First-principles data

Formula; Case; Theory; Remark; Calculated E_gap [eV]
2L WSSe (SeWS–SWSe, AbA BcB stacking); P⊥ = 8 GPa, sites bottom → top, anions uppercase; HSE06 on r2SCAN+rVV10 geometries; not checked against measurements; 1.0